Hf4PbSiAs6 (I-42m) by DFT-LDA -> density of states within about 0.4 eV of the Fermi level 0.376 states/eV per atom
YCuInAl4 (P4/mmm) by MS-B86bl -> volume 19.1 Å³ per atom